Calculated properties

Within HSE06 on r2SCAN geometries, an O atom (bonded to 2 In and 2 Ga; 2.87 Å from the defect) at an O vacancy holding one H (charge -1; as H on metal; the missing O was bonded to 2 Ga and 1 Zn; nearest metals Zn at 1.6 Å, Ga at 1.8 Å, Ga at 1.9 Å, Zn at 3.2 Å and In at 3.3 Å) in non-crystalline InGaZnO4 (remark: such values missed their lab check; a learned potential made the glass; it may ionize in a larger cell; metals trap two of the electrons, and in HSE06 such forms are almost never as stable as charge +1) is found to have an oxygen-17 quadrupolar coupling C_Q of 3.29 MHz.